Q: What does HSE06 ΔSCF on r2SCAN+rVV10 geometries give for a C atom (in a molecule with no bond to the surface; bonded to H and 2 N) of intact adsorbed imidazole on α-cristobalite SiO2(101) with 4.9 Q³ silanols/nm² (at a coverage of 0.61/nm²) (remark: its lab check passed, but had no case like this)?
A: The core-level C 1s binding energy (from the vacuum level of the adsorbate-free surface, calibrated to one measured line) is 291.91 eV.